First-principles data

Q: What does rev-vdW-DF2 give for a 2D sheet of Hf1 S6 Sn2 (space group C2/m) (2-layer)?
A: The cleavage energy Ecl is 0.30 J/m².

Task: estimate the rVV10 result for a 2D sheet of ordered HfS1.5Se0.5 (space group Pm) (number of layers: 1).
Answer: cleavage energy Ecl 0.36 J/m²